We ran HSE06 on Al2Pt3La in P6/mmm, hexagonal and found that its DOS within ~0.4 eV of E_F is 0.290 states/eV per atom. We ran r²SCAN+D3(BJ) on a potassium atom occupying a barium lattice site in Ag4LaCa2Ba in R-3m, rhombohedral (site fraction 1/4) and found that its DOS within ~0.4 eV of E_F is 0.656 states/eV per atom. When a neutral platinum monovacancy (next to 1 Fe, 7 Ni and 4 Pt) in Ni5Pt4Fe2 in C2/m, monoclinic (33 atoms/cell) is calculated with PBEsol, the DOS within ~0.4 eV of E_F is 1.104 states/eV per atom, the spin polarisation in the vicinity of the Fermi level is -38.29 %, the net magnetic moment of the simulation cell (spin only) is 30.51 Bohr magnetons and the largest on-site spin moment is 3.024 Bohr magnetons. When a neutral Ta vacancy in TiTaMo2 in P4/mmm (32-atom cell) is calculated with BEEF-vdW, the DOS within ~0.4 eV of E_F is 1.058 states/eV per atom. We ran HSE06 on a nitrogen atom occupying an oxygen lattice site (site 3 of 3) in Ag9Ge2O8I in C2/m, monoclinic (site fraction 1/16) and found that its DOS within ~0.4 eV of E_F is 0.117 states/eV per atom. We ran r²SCAN on a neutral germanium-on-manganese antisite defect in Mn2Y3Ge7 in P2/m, monoclinic (24 atoms/cell) and found that its DOS within ~0.4 eV of E_F is 0.524 states/eV per atom. We ran r²SCAN on a neutral barium monovacancy in AgIrBa2N in P4/mmm, tetragonal (30 atoms/cell) and found that its DOS within ~0.4 eV of E_F is 0.375 states/eV per atom. We ran HSE06 on cubic perovskite strontium ferrate(IV) in Pm-3m, cubic (remark: doubtful) and found that its DOS within ~0.4 eV of E_F is 0.072 states/eV per atom and its spin polarisation in the vicinity of the Fermi level is 99.51 %.